Hf2TaRh (#123); DFT-r2SCAN; average volume of hafnium atoms by Bader partitioning 14.8 Å^3; average volume of tantalum atoms by Bader partitioning 22.6 Å^3; average volume of rhodium atoms by Bader partitioning 21.6 Å^3
Sr4Pt (#221); DFT-r2SCAN; average volume of strontium atoms by Bader partitioning 41.3 Å^3; average volume of platinum atoms by Bader partitioning 57.0 Å^3
HfVGe (#129); DFT-r2SCAN; average volume of hafnium atoms by Bader partitioning 15.5 Å^3; average volume of vanadium atoms by Bader partitioning 12.3 Å^3; average volume of germanium atoms by Bader partitioning 21.6 Å^3
Zn2HfF8 (#12); DFT-r2SCAN; average volume of zinc atoms by Bader partitioning 8.8 Å^3; average volume of hafnium atoms by Bader partitioning 9.8 Å^3; average volume of fluorine atoms by Bader partitioning 13.9 Å^3